Simulation summary

formula; space group; system; method; remark; result
tetragonal Cr-Pt compound CrPt5; P4/mmm; (001) in-plane biaxial strain of +1%, no out-of-plane cell relaxation; WC; doubtful; net moment 0.1 μB per atom
tetragonal YSbO4; I41/amd; -; r2SCAN; -; calculated smallest direct gap 3.144 eV
ordered NbS1.5Te0.5; -; 2D sheet, uniaxial strain of -1.6% parallel to the shortest primitive vector; r2SCAN; -; transverse strain in the plane 0.489 %
orthorhombic Sn5Si4C; Imm2; -; r2SCAN; -; volume 24 Å³ per atom
tetragonal Au-Ni compound Au4Ni; I4/mmm; -; PBEsol+DMFT; -; "largest lasting moment of a d shell in the paramagnet 0.370 μB; largest instantaneous moment of a d shell 1.008 μB; mass enhancement of the quasiparticles 1.828"
monoclinic C20H12I2N4O4; Cc; -; PBEsol0; -; calculated smallest direct gap 2.734 eV
tetragonal Fe-Co compound Fe7Co9; I4/mmm; -; PBEsol; doubtful; volume 10 Å³ per atom
trigonal CrWSi4C6; P3m1; (0001) plane strained biaxially by +2.4%; r2SCAN+SOC; -; "density of states within about 0.4 eV of the Fermi level 0.181 states/eV per atom; largest spin moment on one atom 2.240 μB; largest orbital moment on one atom, in size 0.015 μB"
CaB2S4; Cccm; -; HSE06; -; mean electron mass 0.58 electron masses
monoclinic InRbI4O12; C2; (001) in-plane biaxial strain of +1%, no out-of-plane cell relaxation; AM05; -; calculated smallest direct gap 3.017 eV
tetragonal AlCuLuBaO5; P4mm; -; r2SCAN; -; volume 12 Å³ per atom
RbGdSeS; P2/m; -; AM05+U; -; net moment 1.8 μB per atom
triclinic copper metavanadate; P-1; (001) plane strained biaxially by -2.4%; HSE06; -; net moment 0.1 μB per atom
tetragonal HgZnCuBSe4; I-4; -; rSCAN; -; calculated smallest direct gap 0.573 eV
cubic nickel disilicide; Fm-3m; (001) in-plane biaxial strain of +1.5%, no out-of-plane cell relaxation; r2SCAN; -; lowest optical phonon at the zone centre (negative if imaginary) 298.0 cm⁻¹
ZnPbO3; R32; -; HSE06; -; calculated band gap 1.3 eV
tetragonal ordered KBr0.5I0.5; P4/mmm; -; LDA; -; "hole mass (harmonic mean over directions) 0.905 m_e; shear modulus (Hill average) 8.16 GPa; Young's modulus (Hill average) 21.19 GPa; elastic constant C11 28.43 GPa; elastic constant C12 19.93 GPa"
tetragonal Mg-Ta-Pt compound MgTaPt6; P4/mmm; -; HSE06; without LO-TO splitting; top optical phonon 279 cm⁻¹
monoclinic Ta-Rh compound Ta5Rh; C2/m; -; r2SCAN; -; volume 17 Å³ per atom
C30H36Br2N2O4; P-1; -; LDA; -; calculated band gap 1.6 eV
monoclinic tantalum tin platinum sulfide (TaSn2PtS8); P2/m; -; HSE06; doubtful: it includes the strain energy of another functional's geometry; energy of formation -0.5 eV per atom
cubic lutetium copper selenide (LuCu6Se8); Fm-3m; -; PBEsol; -; density of states within about 0.4 eV of the Fermi level 0.325 states/eV per atom
tetragonal Ca-Cu-Sn compound CaCu2Sn2; P4/nmm; -; SevenNet-0 (machine-learned potential); -; volume 22 Å³ per atom
tetragonal Mg-Mn-Pt compound MgMn2Pt9; P4/mmm; -; SevenNet-l3i5 (machine-learned potential); -; "elastic constant C44 97.79 GPa; Poisson's ratio (Hill average) 0.337; longitudinal speed of sound in a polycrystal 4.276 km/s; transverse speed of sound in a polycrystal 2.119 km/s; elastic Debye temperature 284.9 K"